{"compound": "tetragonal intermetallic Ti5Pt4Ga", "space_group": "#123", "method": "r2SCAN meta-GGA", "cell volume per atom [A^3/atom]": 15}
{"compound": "FeSb2", "space_group": "Pnnm", "method": "r2SCAN meta-GGA", "V_zz at the Fe nucleus [×10²¹ V/m²]": -7.29, "electric field gradient asymmetry η at the iron nucleus": 0.88, "V_zz at the Sb nucleus [×10²¹ V/m²]": -24.9, "electric field gradient asymmetry η at the antimony nucleus": 0.27, "magnitude of e²qQ/h at the Sb site [MHz]": 327, "highest Sb NQR frequency [MHz]": 96.8}
{"compound": "orthorhombic B4C4V7", "space_group": "#71", "method": "r2SCAN meta-GGA", "bulk modulus K [GPa]": 299}
{"compound": "orthorhombic intermetallic TiTa2Ir3", "space_group": "#65", "method": "r2SCAN meta-GGA", "single-crystal elastic constant C11 [GPa]": 359, "single-crystal elastic constant C12 [GPa]": 245, "single-crystal elastic constant C13 [GPa]": 215, "single-crystal elastic constant C22 [GPa]": 360, "single-crystal elastic constant C23 [GPa]": 216, "single-crystal elastic constant C33 [GPa]": 441}